gaseous Si(OMe)3(dmae)⁺, doublet, cation of: (2-dimethylaminoethoxy)trimethoxysilane | ωB97X-D3(BJ) | distance from the Si centre to the nearest ligand O atom: 1.611 angstrom | longest centre–ligand distance r_max(Si–O): 1.648 angstrom | distance between Si and N: 3.651 angstrom | N-Si-O bond angle (min.): 50 deg | maximum N–Si–O valence angle: 162 deg | narrowest O–Si–O angle: 104 deg